## freestanding (101)-oriented HfO2 thin film 8 cation layers thick, cut from the ferroelectric orthorhombic Pca2_1 phase, polar axis c, with 1 × (3 O replaced by 2 N) on each face per 36 Å² cell, faces named by its polarization as cut
r2SCAN+rVV10 results
remark: not checked against measurements; the film left that phase as it relaxed, and what it became depends on the search
cation layer 1 effective coordination number (layers numbered from the +P face): 4.7
cation layer 2 effective coordination number (layers numbered from the +P face): 6.1
cation layer 3 effective coordination number (layers numbered from the +P face): 6.3
cation layer 4 effective coordination number (layers numbered from the +P face): 5.9
cation layer 5 effective coordination number (layers numbered from the +P face): 5.9
cation layer 6 effective coordination number (layers numbered from the +P face): 6.3

## the reaction Hf(NH2)I2* → Hf(NH)I2* + H* on Hf/N-terminated HfN(100)
optB88-vdW//rev-vdW-DF2 results
remark: the same calculation in rev-vdW-DF2 missed its lab check; the program warned about an electronic state; the barrier may be too low, as DFT didn't follow the whole path
forward barrier Ea,fwd, referenced to the adsorbed reactant: 0.66 eV

## aqueous-phase reaction of HF2⁻ with Si(OH)3-SiH3 (Si cluster model) that breaks the Si-Si bond, 6 additional explicit H₂O, etchant at 1 mol L⁻¹, associative reaction path
ωB97M-V/C-PCM//B3LYP-D4 results
remark: this method missed its lab check
ΔGRC relative to isolated reactants (T = 25 °C): 9.2 kJ mol⁻¹
Gibbs free energy of the first transition state (Si-F bond formation) relative to the separated reactants at 25 °C: 60.6 kJ mol⁻¹
ΔGIM relative to the sum of the isolated reactants (adduct intermediate, T = 25 °C): 49.2 kJ mol⁻¹
Gibbs free energy of TS2 (Si–Si cleavage with 2 H transfers) relative to the separated reactants at 25 °C: 65.2 kJ mol⁻¹
Gibbs free energy of the product complex relative to the separated reactants at 25 °C: -111.5 kJ mol⁻¹

## reaction Rh(acac)(cod)* → Rh(acac)* + cod* on Rh(211), acac: acetylacetonate, cod: 1,5-cyclooctadiene
r2SCAN+rVV10//rev-vdW-DF2 results
remark: this method puts whole depositions too far uphill; the slab's lower magnetic state isn't used
energy of reaction with all species adsorbed separately: -1.19 eV